Simulation summary

Crystal  Symmetry  System  Theory  Volume [Å^3/atom]
ZrS2I2  P-1  +1.5% biaxial strain in the (001) plane  HSE06+D3  32.5